ZB gallium monoarsenide, pair made of Ga on the As site and As on the Ga site, charge 0, atom: As with 4 Ga at 2.44 to 2.49 Å, 3.9 Å from the defect
functional: PBEsol ΔSCF on r2SCAN geometries
remark: such values missed their lab check; one k-point can split like atoms by about 0.3 eV
core-level As 3d binding-energy shift (relative to the perfect crystal): -0.15 eV